Calculated properties

Ta-doped InGaZnO$_4$ (R3m, 6.25% of In sites, 7.7×10²⁰ cm⁻³), periodically doped crystal, Ga and Zn segregated by layer, neutral dopants, cell held at the pristine r2SCAN size and shape, no spin-orbit interaction by LAK on r2SCAN geometries (remark: not checked against measurements; the Fermi level is uncertain) -> E$_F$ − E$_C$ 1.344 eV